a regular Si-O bond near the interface of SiO2 on relaxed Si0.25Ge0.75(001) (0.4 Å into the Si0.25Ge0.75 from interface 1, total charge 0, reaction: Si-O + H2 → Si-H + H-O) was studied in HSE06 + transition-state theory with a kT/h prefactor (remark: one path at one site in one model; not checked against measurements), where its log10(k_forward [s⁻¹]), ZPE included, at 125 °C equals -14.3 and its log10(k_forward [s⁻¹]), ZPE included, at 400 °C equals -2.9.

The complex formed by a Mg atom occupying a Hf lattice site and a N atom occupying an O lattice site in baddeleyite-type HfO2 (charge 0, spin 1/2, on the O site with 3 Hf at a mean 2.08 Å, about C1 symmetry, nucleus: O with 3 Hf at 2.14 to 2.18 Å and 1 Mg at 2.29 Å, 2.67 Å from the atom with the most spin) was studied in DFT-HSE06, where its ¹⁷O Fermi contact term equals -7.26 MHz, its uniaxial hyperfine constant b of the oxygen-17 nucleus (A∥ = a + 2b) equals -3.34 MHz, its local spin population from Voronoi analysis equals 0.019 electrons, its N_s↑ − N_s↓ in the atom's PAW sphere equals 0.001 electrons and its net p-electron spin within the atom's projector augmented-wave sphere equals 0.015 electrons.

Within LAK on r2SCAN geometries, an O atom (neighbours Zn at 1.83 Å (which has 3 O), Zn at 1.95 Å (5 O), Zn at 1.97 Å (4 O); 2.78 Å from the defect) at interstitial H (charge -1; as H on metal; nearest metals In at 1.8 Å, In at 2.7 Å, Zn at 2.8 Å, Zn at 2.9 Å and Zn at 3.5 Å) in amorphous phase of In-Ga-Zn-O with 2:1:1 cation stoichiometry (remark: such values missed their lab check; a learned potential made the glass; usually not the lowest form at this charge) is found to have a ¹⁷O QCC (C_Q) of -3.86 MHz and a η_Q of 0.68.

Within RPBE on r2SCAN geometries, an Ir atom occupying a N lattice site in trigonal Ta2N (P-31m, #162) (lowest-energy inequivalent site, rich limits bounded by the elemental phases or spontaneous vacancy formation, competing compounds not considered) (remark: not checked against measurements) is found to have a solution energy of Ir under Ta-rich conditions, relative to bulk Ir of 3.94 eV and a solution energy of Ir under N-rich conditions, relative to bulk Ir of 6.29 eV.